DFT results

* AsSbSeTe2 (R3m): MACE-MPA-0+D3(BJ) (machine-learned potential) lowest zone-center optical phonon frequency (negative if imaginary) 57.23 cm-1